bare Mo(110), band of the skeletal bend at CH bonded to two C and two Mo (mixed with the Mo-C stretch of CH bonded to two C and Mo; the lower in wavenumber of 2 such; 2 modes per cell) at the reacting site after the step aniline → NHPh* + H* (aniline dissociates at a bond to H), 1.1 nm² cell; DFT (PBEsol) (remark: such values missed their lab check in r2SCAN+rVV10; the product may have lower forms); intensity-weighted ⟨ν̃_harm⟩ 511 cm⁻¹
dimerized Si(100) slab (2×1 reconstruction, one terminal H per dimer atom), band of the skeletal bend at Si bonded to C, two O and Si (the 2nd highest in wavenumber of 3 such; one mode per cell) at the reacting site after the step Si-H* + SiPh(OMe)3 → Si-SiPh(OMe)2* + MeOH, 1.2 nm² surface cell; rev-vdW-DF2 (remark: the product may have lower forms); harmonic frequency 421 cm⁻¹
β-Si₃N₄(0001) with surface densities of 6.0 nm⁻² for NH₂ and 6.0 nm⁻² for NH, band of the rock of CH3 bonded to C (mixed with the Mo-N stretch of N bonded to C and Mo; the highest in wavenumber of 4 such; one mode per cell) at the reacting site after the step N-H* + Mo(NtBu)2(NMe2)2 → N-Mo(NtBu)2(NMe2)* + HNMe2, 1.5 nm² surface cell; rev-vdW-DF2 (remark: such values missed their lab check in r2SCAN+rVV10; the product may have lower forms); harmonic frequency 1140 cm⁻¹
α-cristobalite SiO₂(101) slab bearing 4.9 single silanols (≡Si-OH) per square nanometer of surface, band of the C-C stretch of CH bonded to two C and Hf (the lower in wavenumber of 2 such; 2 modes per cell) at the reacting site after the step O-H* + HfCp2Me2 → O-Hf(C5H5)2Me* + CH4, 1.6 nm² surface cell; rev-vdW-DF2 (remark: such values missed their lab check in r2SCAN+rVV10; the product may have lower forms); intensity-weighted ⟨ν̃_harm⟩ 1128 cm⁻¹
alpha-Al₂O₃, C_Al–C_Al, charge +4, Ci symmetry, local vibrational mode: the 3rd highest of 6, shared by the defect's C and C; RPBE at r2SCAN's lattice (remark: its lab check passed, but had no case like this); harmonic vibrational frequency 1295 cm⁻¹
GaN, P_N–Li_Ga, charge -2, C3v symmetry, local vibrational mode: the 2nd highest of 7, mostly of atoms other than the defect's Li, 2-fold degenerate; HSE06 at r2SCAN's lattice (remark: may lie within the host's longitudinal optical band); harmonic vibrational frequency 764 cm⁻¹
bare (0001)-oriented Ru, band of the antisymmetric C-H stretch of CH3 bonded to three Ru (2 modes per cell) at the reacting site after the step OMe* → O* + CH3* (earlier: OMe is adsorbed alone), 1.0 nm² surface cell; rev-vdW-DF2 (remark: such values missed their lab check in r2SCAN+rVV10; the product may have lower forms); intensity-weighted ⟨ν̃_harm⟩ 2759 cm⁻¹
hydroxylated m-HfO₂(1̄11) (2.3 terminal OH and 2.3 μ-OH per nm²), band of the bend of CH bonded to two C and Hf (the 5th highest in wavenumber of 6 such; 4 modes per cell) at the reacting site after the step O-H* + HfCp2Cl2 → O-Hf(C5H5)2Cl* + HCl, 1.3 nm² surface cell; DFT (PBEsol) (remark: such values missed their lab check in r2SCAN+rVV10; the product may have lower forms); intensity-weighted ⟨ν̃_harm⟩ 912 cm⁻¹
hexagonal La2O3 (P-3m1), N on O's site next to Si on La's site, charge -2, at a 6-fold site of O, C1 but nearly Cs symmetry, local vibrational mode: the 2nd highest of 3, mainly a stretch of O-Si; RPBE at r2SCAN's lattice (remark: its lab check passed, but had no case like this); harmonic vibrational frequency 585 cm⁻¹
CaF₂ (Fm3̄m), Hᵢ–Fᵢ, charge 0, C3v symmetry, local vibrational mode: the 2nd highest of 4, a bend or wag of H across its bond to F, 2-fold degenerate; PBEsol at r2SCAN's lattice; harmonic vibrational frequency 1152 cm⁻¹
4H-SiC, pair made of vanadium substituting for Si and a Si-on-C antisite defect, 4H polytype, charge +3, Cs symmetry, local vibrational mode: the 2nd highest of 4, mostly of atoms other than the defect's Si, in a phonon gap; RPBE at r2SCAN's lattice (remark: its lab check passed, but had no case like this); harmonic vibrational frequency 686 cm⁻¹
zinc-blende GaP (F-43m), O on P's site next to Si on Ga's site, charge 0, Cs symmetry, local vibrational mode: the 2nd highest of 6, an asymmetric P-Si-P stretch; r2SCAN meta-GGA; harmonic vibrational frequency 487 cm⁻¹; harmonic vibrational frequency (64-site supercell, single k-point) 489 cm⁻¹; ω_harm (defect ²⁸Si → ³⁰Si) 477 cm⁻¹
2H-MoS₂ (P6₃/mmc), Hᵢ–Cl_S, 2H polytype, at the measured lattice, charge -1, Cs symmetry, local vibrational mode: the 2nd highest of 4; r2SCAN meta-GGA; harmonic vibrational frequency 1201 cm⁻¹; harmonic vibrational frequency (72-site supercell, single k-point) 1217 cm⁻¹; ω_harm (defect H → D) 855 cm⁻¹
cubic In₂O₃, Si_In–Si_In, charge +2, C1 symmetry, local vibrational mode: the 5th highest of 8 found about its light atoms, mainly a stretch of O-Si; r2SCAN meta-GGA (remark: its lab check passed, but had no case like this; further local modes may be missing); harmonic vibrational frequency 751 cm⁻¹; harmonic vibrational wavenumber with ³⁰Si substituted for ²⁸Si at both Si atoms of the defect 746 cm⁻¹; harmonic vibrational frequency with ¹⁸O substituted for ¹⁶O at an O site 1.70 Å from the defect Si atom 724 cm⁻¹
bare (111)-oriented Ir, band of the skeletal bend at CH bonded to two C and Co (mixed with the bend of CH bonded to two C and Co; the higher in wavenumber of 2 such; one mode per cell) at the reacting site after the step CoCp(CO)2 → Co(C5H5)(CO)* + CO*, 1.0 nm² surface cell; rev-vdW-DF2 (remark: such values missed their lab check in r2SCAN+rVV10; the product may have lower forms); harmonic frequency 806 cm⁻¹